{"compound": "trigonal MoReS3Se", "space_group": "P3m1, #156", "system": "P substitutional on Se, under -3% of biaxial strain in the (0001) plane, 1 in 4", "method": "PBE+D3(BJ)", "cell length a [Å]": 3.041, "cell length c [Å]": 12.48, "average distance from the impurity site to the 3 nearest atoms [Å]": 2.451, "volumetric strain based on volume per atom [%]": -1.097}
{"compound": "rhombohedral GeSiCSn", "space_group": "R3m, #160", "method": "GGA-PBEsol", "cell length a [Å]": 3.725, "cell length c [Å]": 18.36, "crystal density [g/cc]": 5.226, "average nearest-neighbor distance [Å]": 2.094, "closest atom–atom distance [Å]": 1.890}
{"compound": "monoclinic HfZrTi2Si8", "space_group": "Cm, #8", "system": "Ta substitutional on Ti, 1 in 4", "method": "r²SCAN", "cell length a [Å]": 7.196, "b [Å]": 7.227, "cell length c [Å]": 7.330, "average distance from the impurity site to the 10 nearest atoms [Å]": 2.699, "volumetric strain based on volume per atom [%]": 0.412}
{"compound": "TiSnS3Se", "space_group": "P3m1", "system": "Zr substituting for Ti (next to 3 S and 3 Se), 1 in 6", "method": "r²SCAN+D3(BJ)", "cell length a [Å]": 3.602, "cell length c [Å]": 23.86, "average distance from the impurity site to the 6 nearest atoms [Å]": 2.611, "volumetric strain based on volume per atom [%]": 1.277}